First-principles data

Formula; Symmetry; Functional; Result
chalcopyrite lithium gallium telluride; -; DFT-PBEsol; "Hill shear modulus 12.41 GPa; E_VRH 32.64 GPa; elastic stiffness c11 40.72 GPa; elastic stiffness c12 20.12 GPa; elastic stiffness c13 25.90 GPa"
Si2GeSn; Fmm2; DFT-PBEsol; "Hill shear modulus 32.49 GPa; E_VRH 83.48 GPa; Poisson's ratio (Hill) 0.285; empirical Vickers hardness estimate 4.906 GPa; v_L (polycrystal) 5.148 km/s; S-wave velocity of the polycrystalline material 2.825 km/s"
CsCl-type AlIr; -; PET-OMAD-S (machine-learned potential); "Hill shear modulus 113.7 GPa; E_VRH 292.3 GPa; elastic stiffness c11 349.7 GPa; elastic stiffness c12 165.8 GPa; elastic stiffness c44 131.0 GPa; Poisson's ratio (Hill) 0.285"
cadmium zinc sulfide Cd2ZnS3; P3m1, #156; DFT-PBEsol; "Hill shear modulus 20.67 GPa; E_VRH 56.08 GPa; elastic stiffness c11 95.38 GPa; elastic stiffness c12 48.64 GPa; elastic stiffness c13 46.33 GPa"
Pb2CdTe3; P-3m1; WC; "Hill shear modulus 19.86 GPa; E_VRH 52.37 GPa; elastic stiffness c11 74.55 GPa; elastic stiffness c12 33.42 GPa; elastic stiffness c13 38.22 GPa; elastic stiffness c33 63.76 GPa"
gallium aluminum nitride GaAl3N4; I-42m, #121; DFT-PBEsol; "Hill shear modulus 115.8 GPa; E_VRH 290.8 GPa; elastic stiffness c11 283.4 GPa; elastic stiffness c12 155.3 GPa; elastic stiffness c13 155.2 GPa"
alpha-lithium antimonide; -; PET-OMAD-S (machine-learned potential); "Hill shear modulus 23.10 GPa; E_VRH 54.62 GPa; elastic stiffness c11 73.63 GPa; elastic stiffness c12 15.42 GPa; elastic stiffness c13 1.56 GPa; elastic stiffness c33 74.22 GPa"
Hg2SSe; P3m1, #156; DFT (LDA); "Hill shear modulus 14.92 GPa; E_VRH 41.41 GPa; elastic stiffness c11 82.24 GPa; elastic stiffness c12 54.20 GPa; elastic stiffness c13 45.97 GPa; elastic stiffness c33 95.83 GPa"